Simulation summary

gas-phase reaction Al(acac)(CH3)2 → Al(CH3C(O)CHC(CH2)O)(CH3) + CH4, acac: acetylacetonate / r2SCAN+rVV10//PBE0-D3(BJ) (remark: the same calculation in ωB97M-V missed its lab check on main-group barriers) / activation enthalpy ΔH‡ at 298 K, one step 204.3 kJ/mol
freestanding ZrO₂ membrane with (001) faces and 6 cation layers, derived from the polar oIII polymorph (Pca2_1), polar axis [001], coverage of 3 H₂O per 27 Å² on each face, with 1 H⁺ per 27 Å² shifted from the positive face to the negative face / one-shot HSE06 on r2SCAN+rVV10 orbitals and geometries (remark: not checked against measurements) / specific surface energy (mean of both faces, relative to the crystal and free H2O at 0 K) -0.36 J/m² / relative energy (references: bulk monoclinic P21/c and free H₂O, 0 K) -38.8 meV per cation / E(parent bulk) − E(monoclinic P21/c bulk) 62.4 meV per cation
HF adsorbate on the clean (110) surface of copper, molecularly adsorbed at 0.93 per nm² / r2SCAN+rVV10 / surface distortion energy 0.01 eV / adsorbate distortion energy 0.02 eV / interaction term of the adsorption energy, with adsorbate and surface in their deformed geometries -0.39 eV / dispersion component of the adsorption energy from the nonlocal correlation functional -0.09 eV / ΔE_ZPE on adsorption 0.03 eV / top harmonic vibrational wavenumber of the adsorbate 3484 cm^-1
intralayer Ni interstitial in free-standing monolayer 1T-PtSe₂ / DFT-HSE06 (remark: not checked against measurements) / binding energy of the free neutral atom to the sheet (positive if bound) 1.86 eV
reaction Ru(cyclo[C(C(CH3)2)CHCHC(CH3)CHCH])(chd)* → Ru(chd)* + cyclo[C(C(CH3)2)CHCHC(CH3)CHCH]* on Ru(0001), chd: 1,3-cyclohexadiene / harmonic transition-state theory on RPBE//rev-vdW-DF2 (remark: the path may not begin at the reactant's pose; no saddle was found on the path) / log10 of the reverse rate constant in s⁻¹ at 300 °C, per site at unit coverages 1.2
amorphous In-Ga-Zn-O (In:Ga:Zn = 2:3:1), O atom (bonded to 3 In at 2.08 to 2.14 Å), defect-free quenched configuration #1 / DFT-r2SCAN (remark: such values missed their lab check; a learned potential made the glass) / ¹⁷O QCC (C_Q) 3.23 MHz / electric field gradient asymmetry parameter 0.56
decomposition of adsorbed Ta(NH₂)F₃ to adsorbed Ta(NH₂)F₂ and adsorbed F on the nitrogen-terminated (101̄1) face of ε-TaN / rev-vdW-DF2 (remark: this method puts whole depositions too far uphill) / ΔrE for separately adsorbed species -0.54 eV
amorphous MoO3 with 4.1 OH per nm² (a model of molybdenum's native oxide), reaction [C4H9S]* + MoCl5 → Cl* + [C4H9S]MoCl4 at a full inhibitor layer of butanethiol (bound by BuSH + OH* → C4H9S* + H2O; 4.1 per nm²), 1.46 nm² cell, gas at 10 Pa / transition-state theory on HSE06-D3(BJ)//r2SCAN+rVV10 (remark: not checked against measurements; a lower path may exist; from a constrained structure, not a true saddle; one patch of a glass that a learned potential made; with estimated vibrations) / Arrhenius parameter Ea for the rate constant from the adsorbed state at 400 °C 1.78 eV / decadic logarithm of the rate coefficient in s⁻¹ for reaction out of the adsorbed state at 400 °C -0.9 / base-10 logarithm of the reactive sticking coefficient, 400 °C -11.8
CsCl-type NiAl(110)/27.6 O atoms per nm²/CsCl-type NiAl(110) junction, layers listed bottom to top, close-packed directions aligned / LDA + Landauer transport (remark: the same calculation in r2SCAN missed its lab check on sharp joins of pure metals; an idealized interface; tunneling, so only an order of magnitude; its magnetic state is unsure; a lower structure may exist) / RA product 121 fΩ m² / mean electron reflection probability 99.2 % / Landauer–Büttiker conductance per unit area 0.008216 ×10¹⁵ S/m²
Ni2B (space group I4/mcm) / r2SCAN+rVV10//rev-vdW-DF2 (remark: not checked against measurements) / formation energy -0.29 eV atom⁻¹; vs measured: formation enthalpy -63.8 kJ/mol (tetragonal, 298 K)
amorphous HfO2 on amorphous Al2O3, Al atom (bonded to 5 O at 1.79 to 2.19 Å; 1.7 Å from the defect's centre; 2.0 Å into the amorphous Al2O3 from the interface) at an O vacancy (charge +2; 0.3 Å into the amorphous Al2O3 from the interface) in a stack / HSE06 ΔSCF (remark: atoms' shifts narrowly missed their lab check; one small model of the interface; includes a wider rearrangement of the stack; atoms move off their sites; the defect has rebonded away from its first site; the frozen core made Al's shifts 12% off in test molecules) / change in the same atom's Al 2p binding energy on introducing the defect 0.50 eV
O vacancy near the interfaces of HfO₂ over SiO₂ on Si(110), Hf-coordinated site (CN = 3) in a-HfO₂, d = 3.5 Å from interface 2, the first SiO₂/HfO₂ junction / HISS (remark: one site in one model; shallow levels aren't counted; the defect moves or rebonds away from this site; a lower structure may be missing) / stable defect charge state q from VBM to CBM of Si 2 e
amorphous In-Ga-Zn oxide (In:Ga:Zn = 1:1:2), O atom (bonded to 2 Ga and 1 Zn at 1.79 to 1.94 Å), defect-free, quenched sample 1 / r2SCAN with semicore states (remark: such values missed their lab check; a learned potential made the glass) / ¹⁷O QCC (C_Q) 4.41 MHz
gas-phase ligand exchange between TaBr₅ and SiCl₄ to form TaBr₄Cl and SiBrCl₃ / ωB97X-D3(BJ) / 298 K reaction entropy at 1 bar 19.5 J/(mol K) / ΔZPE of reaction -0.2 kJ/mol
amorphous In-Ga-Zn oxide (In:Ga:Zn = 2:1:3), O atom (bonded to 1 Ga and 2 Zn; 3.12 Å from the defect) at an O vacancy (charge 0; the missing O was bonded to 2 In, 1 Ga and 1 Zn; nearest metals In at 1.9 Å, In at 2.2 Å, Ga at 2.4 Å, Zn at 3.0 Å and Zn at 3.4 Å) / LAK on r2SCAN geometries (remark: such values missed their lab check; a learned potential made the glass; includes a lasting rearrangement of the glass) / ¹⁷O QCC (C_Q) 2.87 MHz
surface of dried amorphous SiO₂, with exposed Si atoms under strain and 1.4 free OH per square nanometre, C atom (in C9H24N3Zr; bonded to 3 H and N; C-N 1.45 Å) of reacted Zr(NEtMe)4 (split into C9H24N3Zr (on O and Si) and C3H8N (on Si)), surface coverage 0.69 nm⁻² / HSE06 ΔSCF on r2SCAN+rVV10 geometries (remark: its lab check passed, but had no case like this; one small patch, and a learned potential made the glass; the surface is metastable, as it has a lower form; other products may be lower) / C 1s XPS peak position on a binding-energy scale zeroed at the adsorbate-free surface's vacuum level and calibrated with one measured line 290.10 eV